{"compound": "hexagonal Ti₄GeC₂P", "space_group": "P6̄m2, hexagonal", "method": "MS-B86bl", "remark": "doubtful: it includes the strain energy of another functional's geometry", "formation energy per atom [eV per atom]": -1.0}
{"compound": "MgCd2S2Se", "space_group": "I4mm", "method": "r²SCAN", "formation energy per atom [eV per atom]": -1.0}
{"compound": "cubic silver hexafluoroantimonate (AgSbF₆)", "space_group": "Fm3̄m, cubic", "method": "LDA", "formation energy per atom [eV per atom]": -2.1}
{"compound": "orthorhombic Ti₂Pt₃", "space_group": "Cmcm, orthorhombic", "method": "PBEsol", "formation energy per atom [eV per atom]": -0.9}